L12 Pd3Sn (space group Pm-3m), (110) plane strained biaxially by +2% by MACE-MPA-0 (machine-learned potential) → energy relative to the unstrained cell 9.855 meV/atom, mean in-plane stress, positive in tension 4.676 GPa
kesterite-type Cu2ZnSnSe4, uniaxial [001] strain of -3% by PET-OMAD-S (machine-learned potential) → energy relative to the unstrained cell 2.349 meV/atom, uniaxial stress, positive in tension -1.059 GPa
ordered CsSnCl2.5I0.5 (space group Amm2), +2% biaxial strain in (001), no Poisson relaxation by MACE-MPA-0 (machine-learned potential) → energy relative to the unstrained cell 4.043 meV/atom, mean in-plane stress, positive in tension 0.792 GPa
ordered Mg0.5Zn0.5PbAs2 (space group I-4), uniaxial [100] strain of +2.4% by r²SCAN+rVV10 → energy relative to the unstrained cell 1.942 meV/atom, uniaxial stress, positive in tension 0.981 GPa
Mg3BN3 (space group P63/mmc), +1.5% uniaxial strain along [1-100] by PBEsol → energy relative to the unstrained cell 0.915 meV/atom, uniaxial stress, positive in tension 1.603 GPa
BaMgAg2V2O8 (space group P-3), +2.25% uniaxial deformation along [1-100], cell otherwise fixed by PET-OMAD-S (machine-learned potential) → energy relative to the unstrained cell 3.083 meV/atom, uniaxial stress, positive in tension 3.196 GPa
CsCaP (space group P4/nmm), +1% biaxial strain in (001), no Poisson relaxation by PBEsol → energy relative to the unstrained cell 1.189 meV/atom, mean in-plane stress, positive in tension 0.559 GPa
wurtz-stannite Ag2CdSiS4, (010) plane strained biaxially by +0.8% by r²SCAN+D4 → energy relative to the unstrained cell 0.605 meV/atom, mean in-plane stress, positive in tension 0.557 GPa